Rh2InSi (space group P4/mmm) by r²SCAN+rVV10 → bulk modulus B_0 199 GPa
Zr6PdZn (space group I4/mmm) by r²SCAN → bulk modulus B_0 108 GPa
GdK3Br3Cl3 (space group R3) by r²SCAN+rVV10 → bulk modulus B_0 16 GPa
TiMg7Li8Rb8O16 (space group P1) by r²SCAN → bulk modulus B_0 56 GPa